compound, symmetry, theory, remark, result
tetragonal CrAcO4, I4_1/amd, HSE, -, calculated least direct gap 2.29 eV; calculated band gap with spin-orbit coupling 2.29 eV
triclinic C15H17AuBrN5, P-1, HSE, -, calculated least direct gap 3.93 eV; calculated band gap with spin-orbit coupling 3.79 eV; calculated least direct gap with spin-orbit coupling 3.84 eV
orthorhombic C2H6O2, P2_12_12_1, HSE, -, calculated least direct gap 7.51 eV; calculated band gap with spin-orbit coupling 7.44 eV
monoclinic FeZnLi4O6, C2, r2SCAN+U, -, calculated least direct gap 0.35 eV
rhombohedral HoLiSe2, R-3m, r²SCAN, 4f levels left out, calculated least direct gap 3.17 eV
monoclinic K2PdN4O12, P2_1/c, r²SCAN, -, calculated least direct gap 2.45 eV
monoclinic C10H16CuIN4S2, C2/c, HSE, -, calculated least direct gap 4.22 eV; calculated band gap with spin-orbit coupling 4.07 eV; calculated least direct gap with spin-orbit coupling 4.19 eV
triclinic V4O3F9, P1, r2SCAN+U, -, calculated least direct gap 1.45 eV